Computed values

Compound & Space group & System & Theory & Remark & Result \\
\hline
LuSi (lutetium monosilicide) & Cmcm, No. 63 & N in an interstitial position next to a Lu-site vacancy, in a hole beside the vacant site & r²SCAN & not checked against measurements; probably only metastable against splitting into two defects & relative formation energy of N (most stable site = 0) under extreme Lu-rich conditions, at which a native defect forms at no energy cost 5.41 eV; relative formation energy of N (most stable site = 0) under extreme Si-rich conditions, at which a native defect forms at no energy cost 0.96 eV; formation energy above that of the most favorable N site, for chemical potentials at the middle of their allowed range 2.74 eV \\
LaSi2 & I41/amd & interstitial N next to a vacancy of Si, in a hole beside the vacant site & PBEsol & not checked against measurements & relative formation energy of N (most stable site = 0) under extreme La-rich conditions, at which a native defect forms at no energy cost 0.00 eV; relative formation energy of N (most stable site = 0) under extreme Si-rich conditions, at which a native defect forms at no energy cost 0.99 eV; formation energy above that of the most favorable N site, for chemical potentials at the middle of their allowed range 0.26 eV \\